compound & symmetry & method & remark & energy of mixing from Cs2PbCdBr6 and Cs2PbCdCl6 in the P4/mmm structure [meV/atom] \\
\hline
Cs2PbCdBr5Cl & Pmmm & DFT (LDA) & doubtful: it includes the strain energy of another functional's geometry & 12.93 \\